Computed values

Hf2V2C3 [C2/m] by r2SCAN -> average Hf Bader charge 1.79 e, average V Bader charge 1.20 e, average C Bader charge -1.99 e
tetragonal Nb2NiPt9 [P4/mmm] by r2SCAN -> average Nb Bader charge 1.74 e, average Ni Bader charge 0.51 e, average Pt Bader charge -0.44 e